formula; case; theory; remark; E_b/n relative to isolated gas-phase atoms (positive = bound) [eV]
Pt_2 supported on CH3-passivated Si(111), every top-layer Si atom capped by a single CH3; lowest-energy structure found, unreacted with the surface; GGA-PBEsol; "the same calculation in r2SCAN+rVV10 missed its lab check; rests on an intact structure that is metastable against reacting with the surface; the program warned about an electronic state"; 2.65